| Compound | Case | Theory | dNN(Cu–Ge) at q = -1 [angstrom] | Magnitude of the Cu displacement from its lattice site for defect charge -1 [angstrom] | dNN(Cu–Ge) at q = -2 [angstrom] | Magnitude of the Cu displacement from its lattice site for defect charge -2 [angstrom] |
|---|---|---|---|---|---|---|
| alpha-germanium | Cu_Ge center | DD-RSH-CAM | 2.29 | 0.03 | 2.29 | 0.05 |